DFT results

Li incorporated on the Zn sublattice neighboring Li incorporated on the Zn sublattice in IGZO (InGaZnO4) in P2/m, No. 10 (Ga and Zn ordered in rows, charge -1, spin 1/2, about Cs symmetry, nucleus: In with 6 O at 2.14 to 2.26 Å, 3.06 Å from the atom with the most spin) was studied in HSE06 hybrid DFT (remark: the isotropic part lacks core polarization), where its smallest-magnitude principal value of the ¹¹⁵In hyperfine tensor equals -18.2 MHz, its principal ¹¹⁵In hyperfine coupling constant of intermediate magnitude equals -18.2 MHz and its ¹¹⁵In hyperfine A-tensor eigenvalue with the largest absolute value equals -19.8 MHz. Within HSE06 hybrid DFT, Cd incorporated on the In sublattice neighboring Cd incorporated on the In sublattice in zinc-blende indium phosphide (charge -1, spin 1/2, about C2v symmetry, nucleus: In with 4 P at 2.55 to 2.57 Å, 6.4 Å from the atom with the most spin, mean of 2 alike) (remark: probably depends on the cell's size; rough, as it's sensitive to the k-mesh; the isotropic part lacks core polarization) is found to have a smallest-magnitude principal value of the ¹¹⁵In hyperfine tensor of -23.7 MHz, a principal ¹¹⁵In hyperfine coupling constant of intermediate magnitude of -42.0 MHz and a ¹¹⁵In hyperfine A-tensor eigenvalue with the largest absolute value of -43.2 MHz.